First-principles data

Pd5ZnSe (palladium zinc selenide) [P4/mmm, #123] was studied in r²SCAN, where its net magnetic moment equals 0.00 μB/atom.
CaPdSn2O6 (calcium palladium tin oxide) [Cmmm, #65] was studied in r²SCAN+rVV10, where its net magnetic moment equals 0.00 μB/atom.
ceria (CeO2) [Fm-3m] was studied in r²SCAN+U, where its net magnetic moment equals 0.00 μB/atom.
Within r²SCANh, Ba2 O7 Ra2 [Pmma, #51] is found to have a net magnetic moment of 0.00 μB/atom.
Ni13Ir2O16 (nickel iridium oxide) [R-3m, #166] was studied in r²SCAN+U, where its net magnetic moment equals 0.06 μB/atom.
Within r²SCAN, ScHf5N5 (scandium hafnium nitride) [C2/m, #12] is found to have a net magnetic moment of 0.00 μB/atom.
GdNi7O12 (gadolinium nickel oxide) [Im-3, #204] was studied in r²SCAN (remark: the magnetic order is undecided), where its net magnetic moment equals 0.00 μB/atom.
Within r²SCAN, Pt5Au4B (platinum gold boride) [Cmcm, #63] is found to have a net magnetic moment of 0.00 μB/atom.